DFT results

r2SCAN gives the (110) surface of YAuPb in F-43m (9.5 Å film) a N(E) within ~0.2 eV of E_F of 0.384 states/eV per atom.
r2SCAN gives Sc3B5P8 in #6 a N(E) within ~0.4 eV of E_F of 0.248 states/eV per atom.